DFT results

Ni3Si [Pm-3m], Si 2p core level, reference: silicon, in space group 227
functional: DFT (r2SCAN)
Fermi-referenced EB: 99.65 eV
BE shift: 0.86 eV
initial-state CLS: 0.98 eV
final-state contribution to the CLS: -0.12 eV

AgAlGeTe4 [I-4]
functional: r2SCAN+rVV10 and r2SCAN
maximum longitudinal piezoelectric modulus e: 0.11 C m⁻²
maximum d33 over all directions: 2.9 pC/N
maximum shear piezoelectric coefficient d: 8.7 pC/N
magnitude of the hydrostatic piezoelectric strain constant: 0.0 pC/N
maximum longitudinal piezoelectric voltage coefficient g33*: 26.2 mV m/N
maximum thickness-mode electromechanical coupling coefficient k_t²: 0.2 %

MnPtTeO6 [P-31c]
functional: r2SCAN+U
remark: without LO-TO splitting
ω_max(Γ): 676 cm-1

Mg6GeO8 [Fm-3m], hole carriers
functional: r2SCAN with spin–orbit coupling
Seebeck coefficient at 600 K and a carrier concentration of 1e+18 cm⁻³: 859 uV/K
Seebeck coefficient at 600 K and a carrier concentration of 1e+19 cm⁻³: 661 uV/K
Seebeck coefficient at 600 K and a carrier concentration of 1e+20 cm⁻³: 463 uV/K
Seebeck coefficient at 600 K and a carrier concentration of 1e+21 cm⁻³: 265 uV/K

murdochite-type Ni6MnO8
functional: r2SCAN+U
phonon cutoff frequency: 641 cm-1
ωLO,max at Γ: 634 cm-1
first moment of the normalized phonon density of states: 353 cm-1
Debye temperature from the first moment of the phonon density of states: 677 K
widest gap in the phonon density of states: 0 cm-1
zero-point vibrational energy: 65.6 meV per atom

namansilite (NaMnSi2O6)
functional: r2SCAN+U
root-mean-square displacement of silicon atoms along a at 298 K: 0.059 Å
rms displacement of Si along the b axis at 298 K: 0.064 Å
rms displacement of Si along c at 298 K: 0.060 Å
root-mean-square displacement of oxygen atoms along a at 298 K: 0.077 Å
rms displacement of O along the b axis at 298 K: 0.082 Å
rms displacement of O along c at 298 K: 0.081 Å

Ga3AlN4 [Cm], holes
functional: PBEsol on HSE06 bands with spin–orbit coupling
energy of the highest-frequency phonon mode: 99 meV

CsPdCl3 [Ibam]
functional: r2SCAN+rVV10
root-mean-square displacement of Cs along one axis at 0 K: 0.052 Å
root-mean-square displacement of Pd along one axis at 0 K: 0.047 Å
root-mean-square displacement of Cl along one axis at 0 K: 0.068 Å

Cu2ZnSiS4 [Pc], at 600 K
functional: DFT (r2SCAN)
κ_lat: 2.8 W m-1 K-1
phonon thermal conductivity of the isotopically pure crystal: 2.8 W m-1 K-1
lattice thermal conductivity including grain-boundary scattering (100 nm grains): 1.6 W m-1 K-1
thermal diffusivity α (lattice only): 1.2 mm²/s
CV: 2.23 MJ/(m³ K)
heat-capacity-weighted anharmonic phonon linewidth as a percentage of frequency: 5.9

BaSrAgSb [F-43m]
functional: r2SCAN+rVV10
vibrational free energy at 50 K: 12 meV per atom
vibrational free energy at 100 K: 2 meV per atom
vibrational free energy at 200 K: -34 meV per atom
vibrational free energy at 298 K: -81 meV per atom
vibrational free energy at 600 K: -273 meV per atom
vibrational free energy at 1000 K: -587 meV per atom

K6CoSe4 [P63mc], at a temperature of 300 K
functional: r2SCAN+rVV10
frequency at 50% cumulative lattice thermal conductivity for 100 nm grains: 37 cm-1
frequency at 90% cumulative lattice thermal conductivity for 100 nm grains: 97 cm-1

SrSiTeO6 [P312]
functional: DFT (r2SCAN)
max. polar LO freq.: 822 cm-1